Calculated properties

With DFT (PBEsol), we obtain for B1 K2 Na1 P2 (C2/m) a mean separation ⟨d⟩ between sodium and its 4 closest neighbors of 2.886 angstrom.